Simulation summary

Crystal  Method  Activation energy (E_a) relative to the adsorbed reactant state [eV]
surface reaction cyclo[C(CH2CH3)(SiI)CHCHCHCH](ads) → EtCp(ads) + SiI(ads) on Ru/Si-terminated RuSi(110) (CsCl structure)  RPBE//rev-vdW-DF2  0.59